Simulation summary

Ru(0001), with a quarter layer of O in hcp hollows (2×2), Ti atom (bonded to 4 N, and to O of the surface) of intact adsorbed Ti(NMe2)4, coverage 0.99 per nm² / PBEsol ΔSCF on r²SCAN+rVV10 geometries (remark: not checked against measurements; less sure for a transition metal in a compound) / core-level Ti 2p3/2 binding-energy shift (relative to Ti bonded to 4 N in gaseous Ti(NMe2)4, after adding the adsorbate-free surface's work function): 0.26 eV
isolated neutral Y–Ru atom pair, lowest-lying state found, classical elastic scattering, repulsive part of the interaction, vs. relative kinetic energy / scalar-relativistic MP2 (remark: not checked against measurements; less sure, as one determinant describes the pair poorly; far from CCSD(T), as second order isn't enough) / diffusion cross section at 100 eV: 4.41 Å² / diffusion cross section at 300 eV: 2.98 Å² / diffusion cross section at 1000 eV: 1.72 Å²
gaseous RuCl(CO)⁺, cation of: carbonylchlororuthenium / ωB97M-V//ωB97X-D3(BJ) / spin multiplicity of the lowest electronic state: 3
orthorhombic scandium digermanide [Cmcm, #63], (101) single crystal, transport along [10-1], fully diffuse surface scattering (p = 0) / r²SCAN + a Boltzmann size-effect model (remark: not checked against measurements; its bulk resistivity comes from a calculation that missed its lab check) / resistivity at 295 K for a film thickness of 5 nm: 25.3 uOhm cm / resistivity at 295 K for a film thickness of 10 nm: 20.8 uOhm cm / resistivity at 295 K for a film thickness of 20 nm: 18.5 uOhm cm
amorphous mixed oxide of indium, gallium and zinc in the atomic proportions 4:1:1, O atom (bonded to 3 In; 2.76 Å from the defect) at an O vacancy holding one H (charge -1; as H on metal; the missing O was bonded to 3 In and 1 Ga; nearest metals In at 2.2 Å, In at 2.2 Å, Ga at 2.6 Å, In at 2.9 Å and In at 3.0 Å) / DFT (r2SCAN) (remark: not checked against measurements; a learned potential made the glass; metals trap two of the electrons, and in HSE06 such forms are almost never as stable as charge +1; includes a lasting rearrangement of the glass; without the cell's charged background, about 0.2 eV higher per unit of positive charge; with the core hole its sign may differ) / initial-state oxygen 1s core-electron binding energy minus its mean value in the film without defects: -0.07 eV / O 1s BE shift (initial state only, same atom, defective minus pristine): 0.11 eV
cyclo-C(CHCH)CHCHCHCHCH_ads at the Mo(111) surface / rev-vdW-DF2 / Bader net charge Q_ads: -1.84 e / work function shift on adsorption at 1 adsorbate per 1.2 nm²: -0.46 eV / ω_max of the adsorbate (harmonic): 3063 1/cm
adatom of aluminum on the C15 Al2Lu(111) surface with aluminum as the outermost layer, bulk-truncated surface, most stable termination / DFT (r2SCAN) (remark: not checked against measurements; uses lower magnetic states in which it wasn't relaxed) / attempt frequency ν0 from Vineyard's formula: 1.7 THz / magnitude of the imaginary frequency at the saddle point: 1.7 THz
gas-phase formation of Sn(SiCl3)Cl3 and HCl from SnCl4 and SiHCl3 by silylation / ωB97M-V//ωB97X-D3(BJ) (remark: not checked against measurements) / enthalpy of activation at 298 K (singlet pathway, from separated reactants): 226.8 kJ mol⁻¹
initially bare Si(100), with buckled dimers (p(2×2)), after adsorbing 13.5 H per nm², 1.18 nm² cell / rev-vdW-DF2//r²SCAN+rVV10 (remark: a rebuilt layer, which a real surface needn't reach; r2SCAN+rVV10 missed its lab check on level shifts) / vacuum level offset between the modified and unmodified surfaces (modified minus unmodified), referenced to the bulk-like region of the slab: -0.28 eV
bare monoclinic HfO2(001), etch step CF4(g) → CF3 (on 1 Hf and 1 O) + F (on 2 Hf) (CF4 breaking its C-F bond), 1.06 nm² cell / r²SCAN+rVV10 (remark: the surface is metastable, as it has a lower form) / zero-point vibrational energy correction to the barrier from the adsorbed state: -0.04 eV / ΔZPE of the transition state relative to the separated reactants: -0.02 eV / ZPE correction to the adsorption energy before reaction: 0.02 eV / zero-point contribution to the reaction energy, referenced to the separated reactants and taken to the product: 0.02 eV
amorphous Si3N4 with 4.3 NH2 and 4.3 NH per nm², etch step (*N)2(*NH)Si(NH2) + HCl(g) → (*N)2(*NH)SiCl + NH3(g) (HCl replacing NH2), at the Si that starts bonded to N at 1.71, N at 1.71, N at 1.81 and N at 1.85 Å, whose 1.71 Å bond breaks, 1.16 nm² cell / r²SCAN+rVV10 (remark: one patch of a glass that a learned potential made; one site of one small amorphous model; the surface is metastable, as it has a lower form) / E_HOMO − E_vac of the slab before reaction: -4.52 eV / pre-reaction lowest unoccupied energy level of the slab with respect to vacuum: -0.78 eV
substitutional Al on the Sc sublattice at the Σ3 (112)/[1-10] STGB in L1_2 Al3Sc, substituting for Sc on the boundary plane, one antisite atom per 1.64 nm² / DFT (r2SCAN) (remark: not checked against measurements) / E_seg relative to a substitutional site in bulk Al3Sc (negative if bound): -1.23 eV